| Crystal | Symmetry | Functional | Energy of formation [eV per atom] |
|---|---|---|---|
| Mo3VS3Se5 | P3m1 | rev-vdW-DF2 | -0.81 |